DFT results

DD-PBE0 on HSE06 geometries predicts that Mg on Hf's site next to W on Hf's site in monoclinic HfO2 (P21/c) (charge -1, spin 1/2, about C1 symmetry, nucleus: W with 7 O at 1.86 to 2.22 Å, part of the defect and with the most spin) has a net spin on the atom (in its Voronoi cell) of 0.754 electrons.

r²SCAN on HSE06 geometries gives F on O's site next to Nb on Zr's site in monoclinic ZrO2 (P21/c) (charge +1, spin 1/2, on the O site with 3 Zr at a mean 2.09 Å, about C1 symmetry, nucleus: Zr with 7 O at 2.05 to 2.31 Å, 3.5 Å from the atom with the most spin) a net spin on the atom (in its Voronoi cell) of 0.005 electrons.

PBEsol on HSE06 geometries predicts that the point defect S$_{\mathrm{O}}$ in ordered Hf$_{0.5}$Zr$_{0.5}$O$_2$ (Pc) (polar orthorhombic phase, Hf and Zr in alternate (001) planes, charge +3, spin 1/2, on the O site with 2 Hf and 1 Zr at a mean 2.11 Å, about C1 symmetry, nucleus: Hf with 6 O at 1.97 to 2.31 Å and 1 S at 2.51 Å, 2.51 Å from the atom with the most spin) (remark: this charge is never the stable one) has a net spin on the atom (in its Voronoi cell) of 0.091 electrons.

PBEsol on HSE06 geometries predicts that the (Si$_{\mathrm{C}}$ + Ti$_{\mathrm{Si}}$) complex in 4H-SiC (P6$_3$mc) (4H polytype, charge +3, spin 1/2, on the quasi-cubic site of C and the quasi-cubic site of Si, about Cs symmetry, nucleus: Si with 4 C at 1.81 to 1.93 Å, 1 Ti at 2.29 Å and 3 Si at 2.41 to 2.45 Å, part of the defect, 2.29 Å from the atom with the most spin) (remark: the ground state is unsure) has a net spin on the atom (in its Voronoi cell) of 0.002 electrons.

r²SCAN on HSE06 geometries predicts that the point defect Sn$_{\mathrm{Hf}}$ in hafnon (HfSiO$_4$) (charge -1, spin 1/2, about D2d symmetry, nucleus: Hf with 8 O at 2.08 to 2.27 Å, 6.59 Å from the atom with the most spin, mean of 4 alike) (remark: this charge is never the stable one) has a net spin on the atom (in its Voronoi cell) of 0.002 electrons.

DD-PBE0 on HSE06 geometries gives the (P$_{\mathrm{In}}$ + Si$_{\mathrm{In}}$) complex in InP (charge +2, spin 1/2, about Cs symmetry, nucleus: P with 1 Si at 2.28 Å and 2 In at 2.62 Å, with the most spin) a net spin on the atom (in its Voronoi cell) of 0.350 electrons.

DD-PBE0 on HSE06 geometries gives Y on C's site in C (Fd-3m) (charge +2, spin 3/2, about C3v symmetry, nucleus: Y with 12 C at 2.00 to 2.61 Å, part of the defect, 2.0 Å from the atom with the most spin) (remark: the ground state is unsure) a net spin on the atom (in its Voronoi cell) of 0.294 electrons.

r²SCAN on HSE06 geometries predicts that Tc on Ga's site in beta-Ga2O3 (C2/m) (charge +3, spin 1/2, on the Ga site with 4 O at a mean 1.84 Å, about Cs symmetry, nucleus: Tc with 4 O at 1.73 to 1.76 Å, part of the defect and with the most spin) has a net spin on the atom (in its Voronoi cell) of 0.676 electrons.

DD-PBE0 on HSE06 geometries predicts that the point defect Mn$_{\mathrm{i}}$ in zincblende Si$_{0.5}$Ge$_{0.5}$ (an ordered alloy, charge 0, spin 3/2, about C3v symmetry, nucleus: Si with 4 Ge at 2.38 to 2.40 Å, 4.64 Å from the atom with the most spin, mean of 3 alike) (remark: the ground state is unsure) has a net spin on the atom (in its Voronoi cell) of 0.000 electrons.

HSE06 hybrid DFT gives the point defect Mn$_{\mathrm{Ge}}$ in Ge (at the measured lattice, charge -1, spin 2, about Cs symmetry, nucleus: Ge with 3 Ge at 2.43 to 2.44 Å and 1 Mn at 2.46 Å, 2.46 Å from the atom with the most spin) a net spin on the atom (in its Voronoi cell) of -0.014 electrons, a net s spin on the atom (in its PAW sphere) of -0.005 electrons, a net p spin on the atom (in its PAW sphere) of -0.036 electrons and a net d spin on the atom (in its PAW sphere) of 0.007 electrons.

r²SCAN on HSE06 geometries gives the point defect Co$_{\mathrm{i}}$ in Si (charge 0, spin 1/2, about D3d symmetry, nucleus: Co with 6 Si at 2.33 Å, part of the defect and with the most spin) (remark: not HSE06's ground state) a net spin on the atom (in its Voronoi cell) of 1.157 electrons.

DD-PBE0 on HSE06 geometries predicts that the point defect Ni$_{\mathrm{Sn}}$ in rutile SnO$_2$ (P4$_2$/mnm) (charge -1, spin 3/2, about D2h symmetry, nucleus: Sn with 6 O at 2.04 to 2.09 Å, 3.15 Å from the atom with the most spin, mean of 2 alike) (remark: the ground state is unsure) has a net spin on the atom (in its Voronoi cell) of -0.001 electrons.

HSE06 hybrid DFT predicts that the (Hf$_{\mathrm{La}}$ + O$_{\mathrm{i}}$) complex in hexagonal La$_2$O$_3$ (P-3m1) (charge 0, spin 1/2, about Cs symmetry, nucleus: La with 7 O at 2.37 to 2.71 Å, 2.56 Å from the atom with the most spin, mean of 2 alike) (remark: this charge is never the stable one) has a net spin on the atom (in its Voronoi cell) of -0.002 electrons and a net d spin on the atom (in its PAW sphere) of -0.001 electrons.